Task: estimate the TASK on r2SCAN geometries result for Ti-substituted R3m InGaZnO4 (Ga-site fraction 4%, dopant density 4.9×10²⁰ cm⁻³) (gallium and zinc occupying different crystal layers, neutral dopant superlattice, r2SCAN cell parameters of the undoped host, SOC excluded) (remark: not checked against measurements).
Answer: Fermi-surface band velocity as a fraction of the undoped band's, corrected for folding by the dopant superlattice 0.98, Fermi-surface spectral weight of the unfolded band 99 %, Ti-projected weight of the band at EF 0.5 % and wavefunction weight of the undoped band on the replaced atom at kF 0.8 %

Q: What does DFT-r2SCAN give for C on Si's site next to a vacancy of N in beta-Si3N4 (P63/m) (charge +1, Cs symmetry, local vibrational mode: the highest of 2, mainly a stretch of N-C)?
A: The fraction of the mode's kinetic energy localized on the defect's C atom is 0.63, the squared amplitude of the normalised mass-weighted eigenvector on one N atom at a distance of 1.38 Å from the defect C is 0.24, the fraction of the mode's kinetic energy on an N atom 1.40 Å from the defect's C (larger fraction of 2 such atoms) is 0.03, the KE(N)/KE(mode) for N at 1.40 Å from defect C (lower ratio of 2 such atoms) is 0.03 and the polar angle θ of the displacement relative to c (defect C) is 89 deg.

Task: estimate the DD-r2SCAN result for an oxygen–yttrium divacancy (Va(O)–Va(Y)) in cubic yttrium oxide (Ia-3) (charge-state-specific ground-state geometry) (remark: a doubtful electronic state; not checked against measurements).
Answer: lowest principal value of the force dipole tensor at defect charge q = -3, Fermi level at the top of the valence band (positive when it dilates the crystal) 8.6 eV, P2 (principal elastic dipole components ordered P1 ≤ P2 ≤ P3, positive = expansive), q = -3, EF = E_VBM 9.5 eV and maximum eigenvalue of the elastic dipole tensor Pij for q = -3 and EF = E_VBM (positive = expansive) 21.8 eV

Q: What does harmonic transition-state theory on optB88-vdW//rev-vdW-DF2 give for the SiN(CH3)2* + H* → HN(CH3)2* + Si* step on the Co/Si-terminated (100) facet of CoSi (remark: the same calculation in rev-vdW-DF2 missed its lab check on barriers; the saddle is only one stage's, and another may be higher; DFT didn't follow the whole path)?
A: The log10 of the site-normalized forward rate constant in s⁻¹ at unit coverages, 200 °C is 5.9, the log10 of the site-normalized forward rate constant in s⁻¹ at unit coverages, 300 °C is 7.3, the log10 of the site-normalized forward rate constant in s⁻¹ at unit coverages, 400 °C is 8.3 and the log10 of the reverse reaction rate per site in s⁻¹ at unit coverages and 300 °C is 5.0.